- ScF3 (bulk) (Pm-3m), etch reaction ScF3(s) + 3 Hdmae(g) → Sc(dmae)3(g) + 3 HF(g) (dmae = 2-dimethylaminoethoxide): ωB97M-V//r2SCAN+rVV10 (remark: only r2SCAN+rVV10 has a lab check's verdict) ΔE_rxn per atom removed (overall reaction) 3.60 eV
- (01-12) surface of α-AlF3 at its hexacoordinate site, reaction Al* + 3 F* + 3 HCOOH(g) → Al vacancy + Al(HCOO)3(g) + 3 HF(g) at a top Al atom (originally bonded to 6 F), 1.92 nm² surface cell: RPBE//r2SCAN+rVV10 (remark: r2SCAN+rVV10 missed its lab check on which materials etch) ΔE_rxn per atom removed (overall reaction) 3.70 eV
- GaF3(01-12) at its sixfold site, reaction Ga* + 3 F* + H(Me2amd)(g) → Ga vacancy + GaF2(Me2amd)(g) + HF(g) (Me2amd = N,N'-dimethylacetamidinate) at a top Ga atom (originally bonded to 6 F), 2.01 nm² cell: HSE06-D3(BJ)//r2SCAN+rVV10 (remark: r2SCAN+rVV10 missed its lab check on which materials etch) ΔE_rxn per atom removed (overall reaction) 3.34 eV
- LaF3 (bulk) (P-3c1), etch reaction LaF3(s) + 3 iPrOH(g) → La(OiPr)3(g) + 3 HF(g): r2SCAN+rVV10 ΔE_rxn per atom removed (overall reaction) 6.51 eV
- fluorinated monoclinic ZrO2(-111) surface at a F coverage of 18.0 nm⁻², reaction Zr* + 4 F* + 2 H2(g) → Zr vacancy + ZrH2F2(g) + 2 HF(g) at a top Zr atom (originally bonded to 6 F; already out on the surface, 6.4 Å from its lattice site), rebuilt surface structure, A_cell = 1.33 nm²: RPBE//r2SCAN+rVV10 (remark: r2SCAN+rVV10 missed its lab check on which materials etch; the surface has many rebuilt forms, and lower ones may exist; the surface is metastable, as it has a lower form) ΔE_rxn per atom removed (overall reaction) 5.25 eV
- amorphous ZrF4 (a-ZrF4), reaction Zr* + 4 F* + 4 HI(g) → Zr vacancy + ZrI4(g) + 4 HF(g) at a top Zr atom (originally bonded to 6 F), 1.39 nm² surface cell: HSE06-D3(BJ)//r2SCAN+rVV10 (remark: r2SCAN+rVV10 missed its lab check on which materials etch; one site of one small amorphous model) ΔE_rxn per atom removed (overall reaction) 3.47 eV
- (10-10) surface of LaCl3, reaction La* + 3 Cl* + 3 Htfac(g) → La vacancy + La(tfac)3(g) + 3 HCl(g) (tfac = trifluoroacetylacetonate) at a top La atom (originally bonded to 8 Cl), 1.96 nm² surface cell: RPBE//r2SCAN+rVV10 (remark: r2SCAN+rVV10 missed its lab check on which materials etch) ΔE_rxn per atom removed (overall reaction) 1.68 eV
- Y2O3 (bulk) (Ia-3), etch reaction 1/2 Y2O3(s) + 3 Htfac(g) → Y(tfac)3(g) + 1.5 H2O(g) (tfac = trifluoroacetylacetonate): ωB97M-V//r2SCAN+rVV10 (remark: only r2SCAN+rVV10 has a lab check's verdict) ΔE_rxn per atom removed (overall reaction) -0.59 eV
- YF3(010) with a single YF3 unit added, reaction Y* + 3 F* + Hacac(g) → YF2(acac)(g) + HF(g) at the added Y atom (originally bonded to 6 F), 1.66 nm² surface cell: HSE06-D3(BJ)//r2SCAN+rVV10 (remark: r2SCAN+rVV10 missed its lab check on which materials etch) ΔE_rxn per atom removed (overall reaction) 2.47 eV
- (10-14) surface of MnCl2, reaction Mn* + 2 Cl* + en(g) → Mn vacancy + MnCl2(en)(g) (en = ethylenediamine) at a top Mn atom (originally bonded to 5 Cl), 1.58 nm² surface cell: HSE06-D3(BJ)//r2SCAN+rVV10 (remark: not checked against measurements) ΔE_rxn per atom removed (overall reaction) 1.12 eV
- clean α-Al2O3(0001) surface, reaction Al* + 3 HCl(g) + 2 PEt3(g) → Al vacancy holding 3 H + AlCl3(PEt3)2(g) at a top Al atom (originally bonded to 3 O), 1.37 nm² surface cell: HSE06-D3(BJ)//r2SCAN+rVV10 (remark: not checked against measurements) ΔE_rxn per atom removed (overall reaction) -3.84 eV